Calculated properties

Sn at the coincidence-site interface formed by Ru(0001) and low (α) quartz SiO2(0001) with O termination, one solute atom per 0.82 nm², matched at 13:4 surface cells, rotated by 13.9°, SiO2 strained by -0.9% and -0.9% by PBEsol (remark: the same calculation in r2SCAN missed its lab check; an idealized interface, with no sites tried inside the SiO2; the fracture surfaces are metastable; the bare oxygen-rich face may have a lower form) -> Rice-Wang change in the work of separation per solute atom (negative if embrittling) (solute on the Ru fracture surface) -1.01 eV
amorphous In-Ga oxide (In:Ga = 1:1), In atom (with a share of the trapped electrons; neighbours O at 2.07, 2.17, 2.32 and 2.45 Å; nearest metal Ga at 2.96 Å; 1.64 Å from the defect) at an O vacancy (charge 0; the missing O was bonded to 3 In and 1 Ga; nearest metals In at 1.6 Å, In at 2.0 Å, Ga at 2.4 Å, In at 2.4 Å and In at 3.7 Å) by HSE06 on r²SCAN geometries (remark: such values missed their lab check, which had only other elements; a learned potential made the glass; the sign means little, as η is near 1) -> quadrupole coupling C_Q of ¹¹⁵In -320 MHz, field-gradient asymmetry η 0.96
amorphous indium gallium zinc oxide with an atomic ratio of In:Ga:Zn = 3:1:1, O atom (bonded to 4 In; 3.36 Å from the defect) at interstitial H (charge -1; as H on metal; nearest metals In at 1.8 Å, In at 1.9 Å, In at 3.1 Å, In at 3.3 Å and Ga at 3.4 Å) by LAK on r²SCAN geometries (remark: such values missed their lab check; a learned potential made the glass; usually not the lowest form at this charge) -> quadrupole coupling C_Q of ¹⁷O 2.50 MHz
organosilicate glass (SiCOH) with one methyl group to three Si (modelled as Si30C10O55H30), reaction Si-O + CH3OH → Si-OCH3 + H-O of one molecule with one Si-O bond, at one 1.6 Å bond picked as typical, with the attacked Si bonded to 4 O, and the leaving O to 2 Si at an angle of 147° to the bond by r²SCAN+rVV10 (remark: not checked against measurements; the glass is a bond-switching model) -> energy of the molecule beside the bond before it reacts (relative to the free gas and the empty glass) -0.41 eV
cadmium selenide (space group P63mc), Li replacing Cd at the I2 fault, (0001) plane,, charge -1 by r²SCAN (VASP) -> Bader charge of Li (on the site nearest the fault plane) 0.9 e, shortest Li-Se distance (on the site nearest the fault plane) 2.539 Å, displacement of Li off its site (on the site nearest the fault plane) 0.02 Å, Bader charge of Li (far from the fault) 0.9 e, shortest Li-Se distance (far from the fault) 2.540 Å, displacement of Li off its site (far from the fault) 0.03 Å
interstitial O near the interface of amorphous HfO2 on amorphous In2O3, 2.9 Å into the amorphous In2O3 from interface 2, bonded to 1 Hf + 2 In at charge +1, bonded to 4 In at charge -2 by HSE06 (remark: one site in one model; the defect moves or rebonds away from this site; not converged with the cell's size; its depth differs with its charge; this method missed its lab check) -> effective correlation energy U (charge -1) -1.37 eV
W at the coincidence interface of Ir(111) with N-terminated TiN(111), one solute atom per 1.02 nm², matched at 16:13 surface cells, rotated by 13.9°, TiN strained by 0.8% and 0.8% by r2SCAN (remark: this method missed its lab check; an idealized interface, with no sites tried inside the TiN) -> Rice-Wang change in the work of separation per solute atom (negative if embrittling) (solute on the TiN fracture surface) 1.60 eV, change in the work of separation per area (solute on the TiN fracture surface) 0.25 J/m²
amorphous In-Ga-Zn oxide (In:Ga:Zn = 3:2:1), O atom (bonded to 3 In at 2.01 to 2.11 Å), defect-free, quenched sample 4 by r2SCAN (remark: such values missed their lab check; a learned potential made the glass) -> quadrupole coupling C_Q of ¹⁷O 4.44 MHz, field-gradient asymmetry η 0.58
monoclinic gallia, N on the O site paired with Zn on the Ga site, in its lowest form at each charge by r2SCAN (remark: the pair may not be bound; not checked against measurements) -> relaxation volume (charge -2, Fermi level at the valence band top) 8.9 Å³, relaxation volume (charge -2, Fermi level at the conduction band bottom) -5.5 Å³, slope of the formation energy with tensile biaxial strain in the (001) plane (charge -2, Fermi level at the valence band top) -162 meV/%, slope of the formation energy with tensile strain under uniaxial stress along [100] (charge -2, Fermi level at the valence band top) -48 meV/%
wurtzite zinc(II) oxide (space group P63mc), Cu on the Zn site paired with an O vacancy defect, net spin 1 μB at charge +2 and 0 μB at charge +1 by DD-r²SCAN -> transition level above valence band (+2/+1) 2.21 eV, transition level below conduction band (+2/+1) 1.14 eV
reactant complex of the gas-phase ligand exchange TaH3Cp2 + AlH3 → TaH4Cp + AlH2Cp, singlet by r²SCAN-D4//ωB97X-D3(BJ) (remark: not checked against measurements) -> enthalpy at 298 K relative to the separated reactants -92.4 kJ/mol
amorphous SiO2 surface at a coverage of 4.1 OH per nm², C atom (in a molecule with no bond to the surface; bonded to 3 H and C; 2.9 Å above the adsorbate-free surface's top heavy atom) of intact adsorbed (3-aminopropyl)triethoxysilane, coverage 0.69 per nm² by r²SCAN ΔSCF on r²SCAN+rVV10 geometries (remark: not checked against measurements; one small patch, and a learned potential made the glass; the surface is metastable, as it has a lower form) -> core-level C 1s binding-energy shift (relative to C bonded to 3 H and C in gaseous APTES) 0.86 eV, initial-state part of the C 1s shift (relative to C bonded to 3 H and C in gaseous APTES) 1.34 eV
scission of the Ge–O linkage in Ge(GeH3)2(OH)–OGeH3 (cluster representing the native oxide on Ge) by HF in water, 3 further explicit waters, etchant at 1 mol/L, associative path by r²SCAN-D4/SMD//B3LYP-D4 (remark: this method missed its lab check) -> Gibbs energy of the reactant complex relative to the separated reactants (25 °C) 7.0 kJ/mol, Gibbs energy of the first transition state relative to the separated reactants (Ge-F forms and H transfer, 25 °C) 44.7 kJ/mol, Gibbs energy of the intermediate relative to the separated reactants (adduct, 25 °C) 18.5 kJ/mol, Gibbs energy of the second transition state relative to the separated reactants (Ge-O breaks, 25 °C) 21.6 kJ/mol, Gibbs energy of the product complex relative to the separated reactants (25 °C) 8.7 kJ/mol
a-In-Ga-O (cation ratio In:Ga = 1:5), O atom (bonded to 3 Ga at 1.85 to 1.91 Å) (the lower in coupling of 2 such), defect-free, quenched sample 5 by HSE06 on r²SCAN geometries (remark: such values missed their lab check; a learned potential made the glass) -> quadrupole coupling C_Q of ¹⁷O 6.07 MHz
clean niobium (110) surface, ordered monolayer of the thiol C10H5F17S (R-SH → RS* + ½ H2, R = 1H,1H,2H,2H-perfluorodecyl) by r²SCAN+rVV10 on rev-vdW-DF2 geometries (remark: this kind of calculation missed its lab check) -> packing density with the lowest energy per molecule (out of 2.61, 3.26 and 3.72) 3.26 molecules/nm²
aluminum (space group Fm-3m), I–vacancy complex, I next to 12 Al, including the vacancy's formation, I taken from HI with release of H2 by PBEsol on rescaled r²SCAN geometries (remark: not checked against measurements) -> solution energy (without zero-point energy) 2.43 eV, solution energy (with zero-point energy from r2SCAN) 2.44 eV
interstitial-type O defect near the boundary of non-crystalline Al2O3 on non-crystalline InGa3Zn2O8, 1.9 Å into the amorphous InGa3Zn2O8 from interface 1, bonded to 2 Ga + 1 Zn at charge +1, bonded to 1 Ga + 1 In + 1 Zn at charge -2, Fermi level at the VBM of amorphous InGa3Zn2O8, against O2 molecules by HSE06 (remark: one site in one model; includes a wider rearrangement of the stack; the defect moves or rebonds away from this site; not converged with the cell's size; not checked against measurements) -> formation energy (charge -2) 4.54 eV
B-niobia (space group C2/c), vanadium on the Nb site by DD-RSH-CAM (remark: this charge state isn't settled) -> distance from the V atom to its nearest neighbour, O (charge +4) 1.58 Å, displacement of the V atom from the lattice site (charge +4) 0.43 Å, distance from the V atom to its nearest neighbour, O (charge +3) 1.69 Å, displacement of the V atom from the lattice site (charge +3) 0.63 Å, distance from the V atom to its nearest neighbour, O (charge +2) 1.58 Å, displacement of the V atom from the lattice site (charge +2) 0.23 Å
pristine GaN(10-10), surface N atom (bonded to 3 Ga, and to Si of the adsorbate; level with the adsorbate-free surface's top heavy atom; one of 2 alike) beside reacted Si2H6 (split into H4Si2 (on N) and 2 × H (on Ga)), coverage 1.01 per nm² by PBEsol ΔSCF on r²SCAN+rVV10 geometries (remark: its lab check passed, but had no case like this; other products may be lower) -> core-level N 1s binding energy (from the vacuum level of the adsorbate-free surface, calibrated to one measured line) 402.67 eV, core-level N 1s binding-energy shift (relative to the substrate's own line) 0.59 eV
amorphous indium gallium zinc oxide with an atomic ratio of In:Ga:Zn = 1:3:2, Ga atom (bonded to 4 O; 3.24 Å from the defect) at an O vacancy (charge 0; the missing O was bonded to 2 Ga and 1 Zn; nearest metals Ga at 1.7 Å, Ga at 1.7 Å, Zn at 2.8 Å, Ga at 3.2 Å and Ga at 3.3 Å) by LAK on r²SCAN geometries (remark: such values missed their lab check; a learned potential made the glass) -> quadrupole coupling C_Q of ⁷¹Ga 19.2 MHz
N on Si's site near the interface of pseudomorphic Si0.75Ge0.25 on Si(001), 2.4 Å into the Si from interface 1, at a site bonded to 4 Si, Fermi level at the VBM of Si0.75Ge0.25, against N2 molecules and Si by HISS (remark: one site in one model; not checked against measurements) -> formation energy (charge +1) 1.64 eV, formation energy (charge 0) 1.79 eV, formation energy (charge -1) 2.70 eV
Cu(P(CH3)3)Cp adsorbed on Cu(111) by rev-vdW-DF2 (remark: this method missed its lab check on binding energies) -> harmonic free energy of adsorption at 10 Pa (200 °C) -0.41 eV, harmonic free energy of adsorption at 10 Pa (300 °C) -0.15 eV, harmonic free energy of adsorption at 10 Pa (400 °C) 0.12 eV
BP (space group F-43m), Ga on B's site at the coherent twin boundary on (111), a rotation twin, charge 0 by r²SCAN (VASP) (remark: not checked against measurements) -> segregation energy (on the site nearest the fault plane, negative if bound) -0.123 eV
Mo2C (space group Pbcn), ζ-Fe2N-type structure, axes a < c < b, in shear on (010) along [001], other stresses relaxed by r2SCAN (remark: past the first instability in r2SCAN) -> volume change (at 21% shear strain) 1.5 %, volume change (at 21.9% shear strain) 1.6 %
α-aluminium oxide, Rh on the Al site, charge -2, spin 1, about C3 symmetry, nucleus: Al with 6 O at 1.78 to 2.00 Å, 3.59 Å from the atom with the most spin, mean of 3 alike by DD-PBE0 on HSE06 geometries (remark: the isotropic part lacks core polarization) -> isotropic ²⁷Al hyperfine coupling a 1.09 MHz, axial ²⁷Al hyperfine coupling b (A∥ = a + 2b) 0.40 MHz
wurtzite GaN co-doped with Be (4.17% of cation sites) and Zr (4.17% of cation sites), stress-free, one quasi-random Ga44Be2Zr2N48 cell, single domain by r²SCAN+rVV10 (remark: not checked against measurements) -> elastic constant C11 348 GPa, elastic constant C12 135 GPa, elastic constant C13 104 GPa, elastic constant C33 377 GPa, elastic constant C44 92 GPa
4H polytype of SiC (P6₃mc) in which antimony occupies 0.781% of the carbon sites (3.8×10²⁰ dopants per cm³), periodic array of neutral dopants, site beside 4 Si (hexagonal), at the undoped r2SCAN lattice, site symmetry 3m, no spin-orbit coupling by TASK on r²SCAN geometries (remark: not checked against measurements; another form is close in energy, and other methods may prefer it) -> Fermi level above the conduction band edge (undoped host with as many electrons in rigid bands) 0.245 eV, density of states at the Fermi level (undoped host with as many electrons in rigid bands) 3e+21 per eV per cm³
amorphous indium gallium zinc oxide with an atomic ratio of In:Ga:Zn = 10:1:1, metal atom (of those within 4 Å) whose 1s level changes most at interstitial H (charge +1) by LAK on r²SCAN geometries (remark: such values missed their lab check, which had only other elements; a learned potential made the glass; some sites aren't minima in HSE06; some sites include a lasting rearrangement of the glass) -> size of the quadrupole coupling C_Q of ¹¹⁵In (mean over 22 sites where that is In) 181 MHz, size of the quadrupole coupling C_Q of ¹¹⁵In (lowest of 22 sites where that is In) 57 MHz, size of the quadrupole coupling C_Q of ¹¹⁵In (highest of 22 sites where that is In) 285 MHz, scatter (1σ) of the size of the quadrupole coupling C_Q of ¹¹⁵In (over 22 sites where that is In) 66 MHz, size of the quadrupole coupling C_Q of ¹¹⁵In (mean over the 8 sites where it's bonded to 5 O) 201 MHz, size of the quadrupole coupling C_Q of ¹¹⁵In (mean over the 13 sites where it's bonded to 6 O) 166 MHz
aminated m-HfO2(001) surface with bridging NH2 and bridging OH coverages of 3.8 and 3.8 nm⁻², respectively, surface Hf atom (bonded to 6 O, and to O of the adsorbate; 1.6 Å below the adsorbate-free surface's top heavy atom) beside reacted CoCp(CO)2 (turned into C7H7CoNO2 (with NH2 from the slab, on Hf)), coverage 0.95 per nm² by r²SCAN ΔSCF on r²SCAN+rVV10 geometries (remark: its lab check passed, but had no case like this; the surface is metastable, as it has a lower form; other products may be lower; less sure for a transition metal in a compound) -> initial-state part of the Hf 4f7/2 shift (relative to the substrate's own line) -0.03 eV
three-step thermal ALD of Mo on Mo(111) with the pulse sequence MoCp(C3H5)(CO)2–O2–H2, doses: 10 Pa for 2 s then 100 Pa for 10 s then 100 Pa for 10 s, with 5 s purges by a mean-field microkinetic model on r²SCAN+rVV10//rev-vdW-DF2 (worse than guessing on published processes) (remark: this model missed its lab check; the precursor already loosens a ligand as it lands; the model has no sink for the precursor's carbon, so any that stays limits growth; no sign that the precursor is stable; saturation is unsure, as dense layers rebuild the surface) -> highest temperature of the ALD window (scanned from 50 to 400 °C) 400 °C
amorphous InGaZnO4 of low density (5.24 g/cm³), O atom (bonded to 2 In and 2 Zn; 3.05 Å from the defect) at an O vacancy with one H 2.8 Å away (charge -1; as H on metal; the missing O was bonded to 2 Ga and 2 Zn; the metals nearest to the vacant site are Ga at 1.5 Å, Ga at 1.6 Å, Zn at 2.5 Å, Zn at 2.8 Å and Ga at 3.6 Å) by r2SCAN (remark: such values missed their lab check; a learned potential made the glass; metals trap two of the electrons, and in HSE06 such forms are almost never as stable as charge +1) -> quadrupole coupling C_Q of ¹⁷O 6.27 MHz, field-gradient asymmetry η 0.35
zinc-blende InP (space group F-43m), Si on In's site next to a vacancy of In, charge -1, C1 symmetry, local vibrational mode: the 3rd highest of 7 by RPBE at r²SCAN's lattice -> harmonic wavenumber (64-site cell, one k-point) 393 cm-1